Task: estimate the PBE result for VNF (P42/m).
Answer: formation energy from the elements -1.6 eV atom⁻¹

Q: What does r2SCAN give for Nb2MoBe2 (P4/mbm)?
A: The shear modulus is 111.4 GPa and the Young's modulus is 280 GPa.